DFT results

compound	symmetry	functional	result
Mg5Au6	#71	r2SCAN	reflectivity (450 nm) 84 %; reflectivity (550 nm) 84 %; reflectivity (633 nm) 83 %; reflectivity (650 nm) 83 %
TlSbBr4	#15	r2SCAN+rVV10	convex hull distance ΔE_hull 26 meV atom⁻¹; cohesive energy 2.60 eV/atom; calculated density 5.31 g/cm3; heat of formation with spin-orbit effects included -0.716 eV/atom
Ca2CuAuN	#123	r2SCAN	N(E_F) including spin-orbit coupling 0.38 per eV per atom
C12H20Cl2PtS2	#14	r2SCAN+rVV10	heat of formation -0.19 eV/atom
LiThPdGe2	#119	r2SCAN	closest Ge–Ge contact distance 2.49 angstrom; nearest-neighbour bond length d(Li–Ge) 2.53 angstrom; nearest-neighbour bond length d(Pd–Ge) 2.53 angstrom; nearest-neighbour bond length d(Th–Ge) 3.20 angstrom
Sc3NbCo4	#139	r2SCAN	3d orbital population per Sc atom (occupied states) 2.0; DOS-weighted average of E − E_F over occupied Sc 3d states -1.95 eV; 4d orbital population per Nb atom (occupied states) 4.4; DOS-weighted average of E − E_F over occupied Nb 4d states -2.50 eV; 3d orbital population per Co atom (occupied states) 7.8; DOS-weighted average of E − E_F over occupied Co 3d states -2.04 eV
Pd3Au4Al4	#71	r2SCAN	g(E_F) 0.25 per eV per atom
C14H12CuN8S2	#15	r2SCAN+rVV10 shifted to the HSE06 gap	principal refractive index at 589 nm (axis inclined 24° to c) 1.67; n(589 nm) at 36° from the a axis 1.81; refractive index along the b axis at 589 nm 1.94
AgAl5Po8	#5	r2SCAN+rVV10	convex hull distance ΔE_hull 13 meV atom⁻¹; cohesive energy 3.19 eV/atom; calculated density 6.70 g/cm3; heat of formation with spin-orbit effects included -0.125 eV/atom
Ca2Al2O5 (C2A)	#46	r2SCAN	average volume of calcium atoms by Bader partitioning 11.1 Å^3; average volume of aluminum atoms by Bader partitioning 3.4 Å^3; average volume of oxygen atoms by Bader partitioning 14.5 Å^3
Ag2Mn(BO3)2	#148	r2SCAN+U	dE_g/dP 7.3 meV/GPa; calculated dE_g/d ln V -0.92 eV; calculated hydrostatic deformation potential of the lowest direct gap (dE/d ln V) -0.72 eV; normalized volume derivative of the magnetic moment, (V/M)(dM/dV) 0.49; inverse volume compressibility 127 GPa
KThP3O10	#19	r2SCAN	mean Bader charge on potassium atoms 0.91 e; mean Bader charge on thorium atoms 3.01 e; mean Bader charge on phosphorus atoms 3.88 e; mean Bader charge on oxygen atoms -1.56 e
Mg3Ag4Zn2	#12	r2SCAN	Re(ε) at 633 nm -3.4; imaginary part of the relative permittivity at 633 nm 6.8
GaBF4	I-42m	r2SCAN	average volume of gallium atoms by Bader partitioning 23.4 Å^3; average volume of boron atoms by Bader partitioning 1.0 Å^3; average volume of fluorine atoms by Bader partitioning 16.4 Å^3
Fe4Ni15Si	#123	r2SCAN	PDOS(E_F) of iron 3d orbitals per eV per atom of Fe 0.25; PDOS(E_F) of nickel 3d orbitals per eV per atom of Ni 0.65; PDOS(E_F) of silicon 3p orbitals per eV per atom of Si 0.20
Bi2CoO5	#15	r2SCAN+U	conduction-band effective mass 12° off the bc-plane normal 0.33 m₀; electron effective mass along a direction 12° from [001] 1.4 m₀; effective electron mass in the b direction 3.2 m₀
K2Ti8O17	#12	r2SCAN	mean Bader charge on potassium atoms 0.88 e; mean Bader charge on titanium atoms 2.32 e; mean Bader charge on oxygen atoms -1.20 e
TlBiTe2 (thallium bismuth ditelluride)	#166	r2SCAN+rVV10	in-plane (ab) hole effective mass 0.15 m₀; hole effective mass along the c axis 0.24 m₀
BaCaAg2Au2	#164	r2SCAN	unscreened Drude plasma energy 4.19 eV; lowest bare plasma energy over all polarisations 2.91 eV; lowest plasmon excitation energy 8.12 eV; −ε′/ε″ (633 nm) 0.50; solar absorptance of an opaque sample 41 %; daylight transmission at 10 nm thickness 36 %
V2CrRh	P4/mmm	r2SCAN	volume magnetization μ_0M 0.24 T; spin polarization at the Fermi level 79 %
Fe2Pd3Pt2	#12	r2SCAN	average volume of iron atoms by Bader partitioning 10.1 Å^3; average volume of palladium atoms by Bader partitioning 15.0 Å^3; average volume of platinum atoms by Bader partitioning 18.2 Å^3
Ni4Fe4PdS8	#216	HSE06	calculated bandgap energy 0.00 eV
Sc3Rh4	#148	r2SCAN	ρλ along the worst axis 21.9 ×10⁻¹⁶ Ω m²
Sc2FeSnSi	C2/m	r2SCAN	heat of formation -0.60 eV/atom